First-principles data

With r²SCAN, we obtain for the (110) Co3Ga2 surface (space group P4/mmm) (thickness t = 4.0 Å) (remark: doubtful) a surface energy of 1.6 J/m².
Calculations on the (010) MgNiIn surface (space group Pnma) (thickness t = 4.3 Å) with HSE06 (remark: doubtful: it includes the strain energy of another functional's geometry) yield a surface energy of 0.9 J/m².
With r²SCAN+rVV10, we obtain for the (100) surface of FrNa2SbS4 (space group I-42m) (11.0 Å film) a surface energy of 0.3 J/m².
With PET-OMAD-S (machine-learned potential), we obtain for the (11-20) SrHSBr surface (space group P6_3mc) (thickness t = 7.0 Å) a surface energy of 0.3 J/m².
Calculations on the (100) surface of YMnNiGe2 (space group I-4m2) (4.0 Å film) with SevenNet-0 (machine-learned potential) yield a surface energy of 1.2 J/m².
With EAM (force field), we obtain for the (101) Ti3PdNi2 surface (space group P4/mmm) (thickness t = 10.8 Å) a surface energy of 1.7 J/m².
With HSE06, we obtain for the (100) CaCoPdGe2 surface (space group I-4m2) (thickness t = 8.1 Å) (remark: doubtful: it includes the strain energy of another functional's geometry) a surface energy of 1.3 J/m².
Calculations on the (101) surface of VW4Si3 (space group I4/mcm) (8.6 Å film) with MACE-MPA-0 (machine-learned potential) yield a surface energy of 2.3 J/m².
With GGA-PBEsol, we obtain for the (010) ordered GaP0.6As0.4 surface (space group Cm) (thickness t = 3.9 Å) a surface energy of 0.6 J/m².
With HSE06, we obtain for the (001) IrCo8 surface (space group I4/mmm) (thickness t = 7.0 Å) (remark: doubtful: it includes the strain energy of another functional's geometry) a surface energy of 2.0 J/m².
With r²SCAN+SOC, we obtain for the (001) CsC2N5 surface (space group C2/c) (thickness t = 9.0 Å) (remark: doubtful: it includes the strain energy of another functional's geometry) a surface energy of 0.1 J/m².
With EAM (force field), we obtain for the (110) Heusler ZrCo2Al surface (thickness t = 6.4 Å) a surface energy of 1.7 J/m².
Calculations on the (10-10) surface of Zr3RuZn2 (space group P-3m1) (15.9 Å film) with SCAN+rVV10 (remark: doubtful: it includes the strain energy of another functional's geometry) yield a surface energy of 2.0 J/m².
With r²SCAN, we obtain for the (100) surface of MgPdAu6 (space group I4/mmm) (8.0 Å film) a surface energy of 1.2 J/m².
With GGA-PBEsol, we obtain for the (010) ordered Cd0.75Zn0.25Se0.75Te0.25 surface (space group Cm) (thickness t = 6.4 Å) a surface energy of 0.3 J/m².
With r²SCAN, we obtain for the (10-10) surface of Pt3Pd2Cu (space group P-3m1) (4.7 Å film) a surface energy of 1.8 J/m².
With PET-MAD-S 1.6 (machine-learned potential), we obtain for the (11-20) surface of Ti3AgS6 (space group R-3) (8.8 Å film) a surface energy of 0.5 J/m².
Calculations on the (010) Y2PdGe surface (space group Amm2) (thickness t = 11.6 Å) with HSE06 (remark: doubtful: it includes the strain energy of another functional's geometry) yield a surface energy of 1.4 J/m².
Calculations on the (100) FeRh2Sn surface (space group I4/mmm) (thickness t = 6.1 Å) with GGA-PBEsol yield a surface energy of 2.0 J/m².
With GGA-PBEsol, we obtain for the (11-20) Li4SrBi2 surface (space group R-3m) (thickness t = 7.2 Å) a surface energy of 0.7 J/m².
With LDA, we obtain for the (110) surface of MnGa2O4 (space group C2/m) (8.6 Å film) (remark: not the ground state; doubtful: it includes the strain energy of another functional's geometry) a surface energy of 1.1 J/m².
With HISS, we obtain for the (100) surface of Ti2Pd2In (space group P4/mbm) (11.0 Å film) (remark: doubtful: it includes the strain energy of another functional's geometry) a surface energy of 1.9 J/m².
With r²SCAN, we obtain for the (111) WIr3 surface (space group Pm-3m) (thickness t = 8.9 Å) a surface energy of 2.5 J/m².
With r²SCAN+SOC, we obtain for the (101) CaRhSi surface (space group P4/nmm) (thickness t = 14.0 Å) a surface energy of 1.3 J/m².